Simulation summary

When monoclinic Hf2N4Sc3 (C2/m) is calculated with HSE06, the density of states within about 0.4 eV of the Fermi level is 0.233 states/eV per atom.